CrMnFe2 (Immm, orthorhombic) by r2SCAN -> unscreened plasma energy of free electrons 3.91 eV, least unscreened plasma energy over polarisations 2.78 eV, lowest plasmon 16.17 eV, sunlight absorbed by an opaque piece 43 %, daylight through a 10 nm film 16 %, width of hyperbolic range 0.00 eV
La2PtCu3Ge4 (P-4m2) by r2SCAN -> bulk modulus 108 GPa
VF3 (vanadium(III) fluoride) (P2_1/c, monoclinic) by r2SCAN+U -> electron density of states mass 7.7 m_e, effective density of conduction states at 300 K 5.4e+20 per cm³, distance to the next conduction band of its spin 0.00 eV, distance to the conduction bottom of the other spin 1.16 eV, hole mass 7.2 m_e, hole density of states mass 5.2 m_e
Ni3MnSe6 (R3) by r2SCAN -> states at the Fermi level per eV per atom of its element (Ni 3d) 0.41, states at the Fermi level per eV per atom of its element (Mn 3d) 0.31, states at the Fermi level per eV per atom of its element (Se 4p) 0.34